Computed values

CaPdAlGe (R3m) by rev-vdW-DF2 -> calculated energy band gap 0.00 eV
CuCd$_{2}$GaS$_{4}$(0 1 0) (Cm), 9.7 Å thick film by HSE03 -> valence band maximum below the vacuum level 5.60 eV
ZnWN$_{2}$(11$\bar{2}$0) (P6$_{3}$/mmc), 4.3 Å thick film by r2SCAN -> conduction band minimum below the vacuum level 3.94 eV
IrPt$_{2}$B$_{2}$ (C2/m) by PBEsol -> density of states N(E) averaged over approximately E$_{F}$ ± 0.2 eV 0.318 states/eV per atom
CsNaHgTe$_{2}$ (C2/m), Va$_\text{Hg}^{×}$ center, 30-atom simulation cell by HISS (remark: doubtful: the cell, or its vacuum, may be too small for this result) -> calculated widest gap in the density of states around E$_{F}$ 1.811 eV, calculated occupied-unoccupied gap 1.811 eV
Co$_{2}$Pd$_{9}$Au (P4/mmm), Ni$_\text{Co}$ center, 1 out of 8 by PET-OMat-S (machine-learned potential) -> ΔE$_{sub}$ -0.06 eV
Y2InSn2 (P4/mbm), neutral Sn vacancy, 30-atom cell, from the pure elements by GAM (remark: doubtful: it includes the strain energy of another functional's geometry) -> defect formation energy 1.36 eV
NiAl$_{2}$ (C2/m) by MACE-MPA-0 (machine-learned potential) -> volume per atom 13.6 Å³/atom
LiZrPdIn (F$\bar{4}$3m), Zr$_\text{Pd}^{×}$ center, 32-atom simulation cell by rVV10 (remark: doubtful: the moment doesn't fit the electron count, so bands are partly filled on this k-mesh) -> net μ$_{spin}$ per cell 3.481 μB, highest spin magnetic moment among all atomic sites 0.695 μB
NbW$_{3}$S$_{7}$Se (Cm), As$_\text{S}$ center (site 4 of 7), 1 out of 14 by rev-vdW-DF2 (remark: doubtful: it includes the strain energy of another functional's geometry) -> ΔE$_{sub}$ 2.34 eV
Y$_{2}$TeSe (R3m), Br$_\text{Se}$ center, 1 out of 7 by r2SCAN (remark: doubtful) -> density of states N(E) averaged over approximately E$_{F}$ ± 0.4 eV 0.452 states/eV per atom
Cu6ZnGa (P-6m2), Si substituting for Ga, 1 in 6 by r2SCAN -> density of states N(E) averaged over approximately E$_{F}$ ± 0.4 eV 0.283 states/eV per atom